r2SCAN run on ScNiLiAl (space group F-43m) finished: cell parameter a = 6.151 Å, crystal density = 3.926 g/cm3, mean nearest-neighbor separation = 2.663 Å
PBEsol run on V8Ir (space group I4/mmm) finished: volume = 13.0 Å³ per atom
r2SCAN run on H3GaNF3 (space group Aem2), (010) biaxial strain, ε = +2.25% finished: longest F–X distance (X = first-shell neighbor) = 1.975 Å, strain perpendicular to the (010) plane = -1.575 %
HSE06 run on HgSnBi2 (space group Fm-3m), at a pressure of 1.5 GPa (remark: doubtful) finished: electronic density of states near the Fermi level (within about 0.2 eV) = 0.484 states/eV per atom, Fermi-surface average of vF = 11.23 10⁵ m/s
vdW-DF run on CrCu4Rh2Pd (space group P-4m2) finished: magnetic moment per atom = 0.23 μ_B/atom
SevenNet-l3i5+D3(BJ) (machine-learned potential) run on C4H12Br4FeP (space group F-43m) finished: volume = 14.5 Å³ per atom
PBEsol run on CSc2 (space group P-3m1) finished: volume = 17.6 Å³ per atom
PBEsol run on MnFe14Co (space group Cmmm) finished: longest Mn–X distance (X = first-shell neighbor) = 2.415 Å
r2SCAN+D3(BJ) run on Pt3PdSe8 (space group R-3m), shear strain of +5.4% between the [11-20] and [0001] directions finished: mean nearest-neighbor separation = 2.505 Å, shortest Pt nearest-neighbour distance = 2.504 Å, longest Pt–X distance (X = first-shell neighbor) = 2.508 Å
r2SCAN+D3(BJ)-ATM run on ordered Mg0.5Cd0.5Te0.25Se0.75 (space group Pm) finished: computed E_gap = 1.86 eV
LDA run on Ag8Ni (space group I4/mmm) finished: computed E_gap = 0.00 eV
MS-PBEl run on Pd2Te3 (space group R-3) finished: computed E_gap = 0.00 eV